Computed values

| formula | symmetry | case | method | remark | result |
|---|---|---|---|---|---|
| ordered Hg0.5Zn0.5Se (110) surface | I-42d | 6.3-Å-thick slab | PBEsol | - | ionisation energy 5.52 eV |
| YZr4Ru5 | P4/mmm | - | r2SCAN+SOC | - | calculated bandgap 0.00 eV |
| WCl3Br | Immm | - | HSE06 | - | calculated bandgap 1.08 eV |
| Hf4Ti3N7 | R3m | - | r2SCAN+SOC | - | N(E) within ~0.4 eV of EF 0.353 states/eV per atom |
| Cu8Sb | I4/mmm | neutral H_i center, 27-atom host supercell | PBEsol | - | N(E) within ~0.4 eV of EF 0.300 states/eV per atom |
| Sn2Ge2SeS5 | P2_1 | - | HSE06 | doubtful: it includes the strain energy of another functional's geometry | enthalpy of mixing ΔH_mix from the P21/c end members SnGeSe3 and SnGeS3 1.427 meV atom⁻¹ |
| CuMnBiSe3 (010) surface | P2_1/m | 7.8-Å-thick slab | HSE06 | not the ground state; doubtful: it includes the strain energy of another functional's geometry | surface energy γ 0.14 J/m² |
| MgLaZn2In | I-4m2 | neutral La_In center, 25-atom host supercell | optB88-vdW | - | N(E) within ~0.4 eV of EF 0.558 states/eV per atom |
| InAl3As4 | P-4m2 | neutral In-on-As antisite (site 2 of 5), 32-atom cell, from the pure elements | PET-MAD-S 1.6 (machine-learned potential) | - | formation enthalpy 2.93 eV |
| V2Ir3Al | P4/mmm | In_Al center, on 1 of 4 sublattice sites | r2SCAN | - | lattice parameter along the a axis 2.805 Å; lattice constant c 10.60 Å; average nearest-neighbor distance at the 12-coordinate dopant site 2.736 Å; volume change per atom 2.262 % |
| Zr3O | P6_322 | - | BEEF-vdW | - | N(E) within ~0.2 eV of EF 0.714 states/eV per atom |
| Ba2HfMoO6 | Fm-3m | Cs_Ba center, on 1 of 8 sublattice sites | r2SCAN | - | lattice parameter along the a axis 8.241 Å; average nearest-neighbor distance at the 12-coordinate dopant site 2.996 Å; volume change per atom -0.111 % |